First-principles data

Q: What does PBE give for a neutral Zr vacancy (V_Zr) in Ba2O6TiZr (Fm-3m, #225) (40-atom supercell, referenced to the pure elements)?
A: The formation energy E_f is 14.80 eV.

Q: What does r2SCAN give for a neutral Nb vacancy in TiNbSi4 (Amm2) (30-atom cell, from the pure elements) (remark: doubtful: it includes the strain energy of another functional's geometry)?
A: The formation energy E_f is 1.98 eV.

Task: estimate the r2SCAN result for a neutral C vacancy (V_C) in C2Na2Pt (P-3m1, #164) (30-atom supercell, referenced to the pure elements).
Answer: formation energy E_f 4.09 eV

Task: estimate the PBE result for a neutral O vacancy (next to 1 Ti) in Ba3ZrTi2O9 (Cmm2) (30-atom cell, from the pure elements) (remark: doubtful: it includes the strain energy of another functional's geometry).
Answer: formation energy E_f 5.57 eV